compound, space group, theory, remark, result
GaAlAg2SSe3, P1, GGA-PBEsol, -, hole mass (harmonic mean over directions) 0.306 m_e; shear modulus (Hill average) 17.54 GPa; Young's modulus (Hill average) 46.83 GPa; Poisson's ratio (Hill average) 0.335; longitudinal speed of sound in a polycrystal 3.684 km/s
KNa4H5, R-3m, r2SCAN+SOC, -, hole mass (harmonic mean over directions) 1.934 m_e
Cs2NaAlF6, Fm-3m, r²SCAN, doubtful, hole mass (harmonic mean over directions) 4.714 m_e
YAlO3, P2_1/m, r²SCAN, doubtful: two programs disagree under PBEsol, hole mass (harmonic mean over directions) 1.346 m_e
Zn3Mg2SSe4, R3m, LDA+U, -, hole mass (harmonic mean over directions) 0.362 m_e
Tl2Y2Te3S, Cm, DFT-LDA, -, hole mass (harmonic mean over directions) 0.383 m_e
LuInRb2S4, P2/m, DFT-LDA, -, hole mass (harmonic mean over directions) 0.511 m_e
K2MgZnF6, Fm-3m, DFT-LDA, doubtful, hole mass (harmonic mean over directions) 4.561 m_e
Al6P3AsSb2, P3m1, r²SCAN, -, hole mass (harmonic mean over directions) 0.286 m_e
CsTl2TaO4, Cm, r²SCAN, -, hole mass (harmonic mean over directions) 1.436 m_e
AuKO, I4/mmm, r2SCAN+rVV10, -, hole mass (harmonic mean over directions) 3.432 m_e
LiC2Se2, C2/m, r²SCAN, -, hole mass (harmonic mean over directions) 0.555 m_e
Sr4MgO5, I4/mmm, r²SCAN, -, hole mass (harmonic mean over directions) 1.094 m_e
ZnCuAgSiS4, I-4, r²SCAN, -, hole mass (harmonic mean over directions) 0.592 m_e
InSbO3, R3m, r²SCAN, doubtful, hole mass (harmonic mean over directions) 1.928 m_e
HgIn2Se2, R-3m, mBEEF, -, hole mass (harmonic mean over directions) 0.714 m_e
Al2In3P4N, Imm2, r²SCAN, -, hole mass (harmonic mean over directions) 0.274 m_e
Ga2Cd2S5, P-3m1, BEEF-vdW, doubtful, hole mass (harmonic mean over directions) 0.910 m_e
NaBiF6, R-3, DFT-LDA, doubtful, hole mass (harmonic mean over directions) 6.116 m_e
TiSn2S4Se2, P-3m1, DFT-LDA, doubtful: the gap is so narrow that the bands may be inverted, hole mass (harmonic mean over directions) 0.744 m_e
Li6Cl2I3Br, P1, GGA-PBEsol, -, hole mass (harmonic mean over directions) 1.113 m_e; shear modulus (Hill average) 6.14 GPa; Young's modulus (Hill average) 16.67 GPa; highest zone-centre vibration of the computed cell 371.1 cm⁻¹; energy of mixing from Li3ClI2 and Li3ClBr2 in the Imm2 structure 2.560 meV/atom; Poisson's ratio (Hill average) 0.357
CaMg2P2, P-3m1, MGGAC, -, hole mass (harmonic mean over directions) 0.430 m_e
Ba2SrCaSe4, Cmmm, DFT-LDA, -, hole mass (harmonic mean over directions) 0.401 m_e; shear modulus (Hill average) 27.53 GPa; Young's modulus (Hill average) 69.28 GPa; highest zone-centre vibration of the computed cell 176.4 cm⁻¹; Poisson's ratio (Hill average) 0.258; longitudinal speed of sound in a polycrystal 4.165 km/s
NbAu3Se2STe, Cm, HISS, -, hole mass (harmonic mean over directions) 0.403 m_e; shear modulus (Hill average) 18.77 GPa; Young's modulus (Hill average) 47.29 GPa; highest zone-centre vibration of the computed cell 402.0 cm⁻¹; energy of mixing from Au3NbSe3Te and Au3NbS3Te in the R3m structure -1.642 meV/atom; Poisson's ratio (Hill average) 0.260